First-principles data

Task: estimate the hybrid DFT (HSE06) result for a substitutional Ge dopant complexed with a substitutional Bi dopant in Si.
Answer: pair binding energy for p-type limit, EF = Ev (positive = bound) 0.03 eV, pair binding energy for EF = Ev + Eg/2 (positive = bound) 0.03 eV, pair binding energy for n-type limit, EF = Ec (positive = bound) -0.01 eV and pair binding energy for neutral pair from neutral constituents (positive = bound) -0.01 eV

Task: estimate the DD-RSH-CAM result for H at an interstitial site in wittichenite BiCu3S3.
Answer: (+/−) defect level above the top of the valence band 1.30 eV and (+/−) defect level below the bottom of the conduction band 0.74 eV

Task: estimate the r²SCAN+rVV10 with HSE06 band edges result for N at the Se position in AgAlTeSe (I2_12_12_1, orthorhombic) (under the most favorable growth conditions for the defect).
Answer: formation energy E_f of the defect with charge 0 for a Fermi level at the top of the valence band 3.24 eV and formation energy E_f of the defect with charge -1 for a Fermi level at the top of the valence band 3.40 eV

Q: What does r²SCAN+rVV10 with HSE06 band edges give for a Cd vacancy defect in ordered CdSe0.2S0.8 (R3m, rhombohedral) (crystallographic site 3a located at 0, 0, 0) (remark: further charges may be stable)?
A: The (−/2−) defect level above the top of the valence band is 1.22 eV and the (−/2−) defect level below the bottom of the conduction band is 0.50 eV.

Task: estimate the hybrid DFT (HSE06) result for Ca on Al's site next to N on O's site in alpha-Al2O3 (R-3c) (remark: Ca_Al–N_O(+5) may not be converged).
Answer: μ_spin(q = +5) 1 μ_B

Task: estimate the DFT (r2SCAN) result for an In vacancy defect complexed with Si at the In position in bixbyite In2O3 (Ia-3, cubic).
Answer: pair binding energy for (Si_In–Vac_In)^2- from Si_In^+ + Vac_In^3- (positive = bound) 1.60 eV

Task: estimate the r²SCAN with HSE06 band edges result for interstitial O in Sb2(SO4)3 (P21/c).
Answer: unpaired-electron count n_unp at a net charge of +2 0.00, unpaired-electron count n_unp at a net charge of -1 1 and unpaired-electron count n_unp at a net charge of -2 0.00

Q: What does r²SCAN+rVV10 give for a random alloy of Zn0.886Cd0.114Se (F-43m, cubic)?
A: The mean nearest-neighbour Cd–Se distance is 2.61 angstrom and the mean nearest-neighbour Zn–Se distance is 2.45 angstrom.

Q: What does r²SCAN+rVV10 give for a (10-14) slab of CaIn2As2 (R-3m, rhombohedral) (In termination above As)?
A: The surface relaxation Δz of the outer In atoms (relative to the slab center, outward positive) is -0.55 angstrom.

Q: What does r²SCAN+U give for a (211) slab of pyrochlore Y2Mn2O7 (half a plane of YMn termination above 2 O)?
A: The specific surface energy is 1.97 J/m².

Task: estimate the DFT (r2SCAN) result for a (103) slab of Ca3Al2O6 (I4/mmm, tetragonal) (O termination above Ca, from the bulk band edges).
Answer: ionization potential (IP) 5.38 eV

Task: estimate the hybrid DFT (HSE06) result for the (110) surface of Cd2BeO3 (Cmc21) (ending in O over CdBeO, from the bulk band edges).
Answer: ionization potential (IP) 6.98 eV